Simulation summary

Task: estimate the HSE06 result for AlAg [#176] (remark: doubtful: it includes the strain energy of another functional's geometry).
Answer: enthalpy of formation 0.00 eV per atom

Task: estimate the MACE-MPA-0 (machine-learned potential) result for Li4PtO4 [I4/m].
Answer: enthalpy of formation -1.56 eV per atom

Task: estimate the r2SCAN-L result for MgSc5Ir4 [P4/mmm] (remark: doubtful: it includes the strain energy of another functional's geometry).
Answer: enthalpy of formation -0.90 eV per atom

Task: estimate the PBEsol result for WSrO4 [#13].
Answer: enthalpy of formation -2.67 eV per atom
Measurements on WSrO4 (I41/a) find a formation enthalpy of -393 kcal/mol (298 K).

Q: What does LDA give for Ga2Ag7Au2 [#12] (remark: doubtful: it includes the strain energy of another functional's geometry)?
A: The enthalpy of formation is -0.03 eV per atom.

Task: estimate the HSE06 result for CrAlZr6O2 [#38].
Answer: enthalpy of formation -1.10 eV per atom

Task: estimate the HSE06 result for PtPd3P2Te6 [#164] (remark: doubtful: it includes the strain energy of another functional's geometry).
Answer: enthalpy of formation -0.28 eV per atom

Task: estimate the r2SCAN+D3(BJ)-ATM result for OsCsNO3 [#62].
Answer: enthalpy of formation -1.08 eV per atom

Task: estimate the r2SCAN result for ordered K0.5Rb0.5Co2Se2 [#65] (remark: doubtful: it relaxed to a cell whose proportions differ from the given one's by over 8%).
Answer: enthalpy of formation -0.61 eV per atom

Q: What does r2SCAN give for Y6NiGe2 [P-62m]?
A: The enthalpy of formation is -0.55 eV per atom.

Task: estimate the PBEsol result for α-WP2.
Answer: enthalpy of formation -0.48 eV per atom

Q: What does r2SCAN give for Ir2BaB2 [#139]?
A: The enthalpy of formation is -0.61 eV per atom.

Task: estimate the LDA result for BaGeAs2 [#122] (remark: doubtful: it includes the strain energy of another functional's geometry).
Answer: enthalpy of formation -0.57 eV per atom

Task: estimate the HSE06 result for Ti2HfN [#65] (remark: doubtful: it includes the strain energy of another functional's geometry).
Answer: enthalpy of formation -1.09 eV per atom

Task: estimate the r2SCAN result for CoIrTiGe [#119].
Answer: enthalpy of formation -0.54 eV per atom

Q: What does r2SCAN give for Cu2NiSiO5 [C2/m]?
A: The enthalpy of formation is -1.56 eV per atom.

Task: estimate the MS2 result for In3Al2ScN6 [#157].
Answer: enthalpy of formation -0.72 eV per atom

Q: What does PBEsol give for epsilon-W2C?
A: The enthalpy of formation is -0.08 eV per atom.
Experiment gives W2C (phase not stated) a formation enthalpy of -26.359 kJ/mol (298 K).

Q: What does r2SCAN give for AuRbSeS2 [#15]?
A: The enthalpy of formation is -0.56 eV per atom.

Task: estimate the SevenNet-l3i5 (machine-learned potential) result for BaCa3Rh8In4 [R-3m].
Answer: enthalpy of formation -0.33 eV per atom

Task: estimate the r2SCAN result for FeCaBa2O6 [#225] (remark: doubtful: it includes the strain energy of another functional's geometry).
Answer: enthalpy of formation -2.40 eV per atom

Task: estimate the PBEsol result for Au4In2Sb [R-3m].
Answer: enthalpy of formation -0.05 eV per atom

Q: What does optPBE-vdW give for Pt4CuGa [C2/m] (remark: doubtful: it includes the strain energy of another functional's geometry)?
A: The enthalpy of formation is -0.29 eV per atom.

Task: estimate the PBEsol result for Cu4ScLa [#191].
Answer: enthalpy of formation -0.20 eV per atom

Task: estimate the HSE06 result for ZnAgCuSiSe2Te2 [#5].
Answer: enthalpy of formation -0.37 eV per atom

Task: estimate the r2SCAN+D3(BJ) result for Ga5Sc4Ca [#123].
Answer: enthalpy of formation -0.64 eV per atom

Q: What does r2SCAN+SOC give for CaIrInGa2Al [Pmma]?
A: The enthalpy of formation is -0.55 eV per atom.

Q: What does PBEsol give for B4As3P [P-43m]?
A: The enthalpy of formation is -0.12 eV per atom.

Q: What does r2SCAN-L give for SnCoTcTi [#216] (remark: doubtful: it includes the strain energy of another functional's geometry)?
A: The enthalpy of formation is -0.29 eV per atom.

Q: What does SCAN+rVV10 give for PdKCsH4 [#119] (remark: doubtful: it includes the strain energy of another functional's geometry)?
A: The enthalpy of formation is -0.35 eV per atom.

Q: What does r2SCAN+SOC give for BiNbZr2 [#123] (remark: doubtful: it includes the strain energy of another functional's geometry)?
A: The enthalpy of formation is -0.23 eV per atom.

Task: estimate the MS-PBEl result for VMn2Co [Fm-3m] (remark: doubtful: it includes the strain energy of another functional's geometry).
Answer: enthalpy of formation -0.22 eV per atom